Within r²SCAN+rVV10, a substitutional Ge impurity at the Mo site in 2H-MoSe$_2$ (remark: the spin is unsure) is found to have a local magnetic moment on the Ge atom in charge state -1, within its PAW sphere of 0.00 μ_B.